First-principles data

MoCoAl2 in P4/mmm | TM (remark: not the ground state; doubtful) | ΔE_f: -0.20 eV/atom
Ti4C2PS in P-6m2, hexagonal | LDA (remark: doubtful: it includes the strain energy of another functional's geometry) | ΔE_f: -1.33 eV/atom
ZnCuNb in P-6m2, hexagonal | revTPSS | ΔE_f: 0.02 eV/atom
ZrSi in Fm-3m, cubic | WC | ΔE_f: -0.76 eV/atom; vs measured: ZrSi (orthorhombic): formation enthalpy -35.4 kcal/mol
PtTeF2 in P21/m | r2SCAN+rVV10 | ΔE_f: -1.25 eV/atom
SnGaIO6 in P312, trigonal | r²SCAN | ΔE_f: -1.02 eV/atom
Al3As2Sb in Imm2, orthorhombic | r²SCAN | ΔE_f: -0.49 eV/atom
TaNiO4 in I-4m2, tetragonal | r²SCAN (remark: doubtful: a missing or small moment may come from starting with too little spin, or none) | ΔE_f: -2.10 eV/atom